{"formula": "zincblende GeSi", "case": "Ir incorporated on the Ge sublattice (Ir(Ge)), ordered cell, neutral defect with 1 unpaired spin", "xc": "DFT-PBEsol", "remark": "from a small supercell, whose images affect the defect strongly", "on-site IFC of Ir (softest axis) [eV/Å²]": 17.8, "on-site force constant of Ir along the intermediate principal axis [eV/Å²]": 17.8, "on-site IFC of Ir (stiffest axis) [eV/Å²]": 20.1}